According to G0W0 with the Bethe-Salpeter equation (from r2SCAN), La₂Ti₄O₁₁ [P6₃] (remark: estimated for the indirect exciton, with the direct one at 3.41 eV) has a calculated optical energy gap from BSE on top of G0W0 of 3.30 eV.
At the r2SCAN+rVV10 level, HgPo (mercury polonide) [Pnnm] shows a net spin moment of 0.00 μ_B/atom.